Simulation summary

Compound & Space group & Theory & Result \\
\hline
Sc4Au2In5 & P2/m & r2SCAN & bulk modulus B 78 GPa \\
Ba2IrGa7 & P-4m2 & r2SCAN & hyperbolic spectral bandwidth Δ(ħω) 0.00 eV; average interband ε₂ between 800 and 2500 nm 37 \\
ScNb2Co9 & R-3m & r2SCAN & ρλ along the worst axis 19.1 ×10⁻¹⁶ Ω m²; transport spin polarization Pt 33 % \\
TlNpH2Cl8 & P-1 & r²SCAN+rVV10 & total magnetic moment per atom 0.0 μ_B/atom \\
Ni6CuGa5 & Cmmm & r2SCAN & electric field gradient Vzz at Cu 0.96 ×10²¹ V/m²; quadrupole asymmetry parameter for copper 0.41; unsigned quadrupole coupling constant (QCC) of Cu 5.11 MHz; highest Cu NQR frequency 2.62 MHz \\
Ag2BiGeTe4 & I-42m & r²SCAN+rVV10 & electric field gradient Vzz at Ag 2.52 ×10²¹ V/m²; quadrupole asymmetry parameter for silver 0.00; electric field gradient Vzz at Bi -61.9 ×10²¹ V/m²; quadrupole asymmetry parameter for bismuth 0.00; unsigned quadrupole coupling constant (QCC) of Bi 632 MHz; highest Bi NQR frequency 105 MHz \\
La2RhPtGe4 & Amm2 & r2SCAN & enthalpy of formation -1.0 eV atom⁻¹ \\
α-Cu3V2O8 & P-1 & r²SCAN shifted to the HSE06 gap & refractive index n (λ → ∞) 2.18; high-frequency dielectric constant ε∞ 4.75; n(589 nm) 2.28; optical anisotropy Δn in the long-wavelength limit 0.272; double refraction for 589 nm light 0.322; Abbe number Vd 15 \\